Task: estimate the DD-PBE0 on HSE06 geometries result for a missing O atom (v_O) in rutile (titanium(IV) oxide) (charge 0, spin 1, about C1 symmetry, nucleus: Ti with 6 O at 1.98 to 2.05 Å, 7.52 Å from the atom with the most spin) (remark: hardly checked against measurements for such a metal; much of the isotropic part may be the PAW potential's error; the orbital term is left out, and may be large).
Answer: isotropic hyperfine parameter a for ⁴⁷Ti 11.2 MHz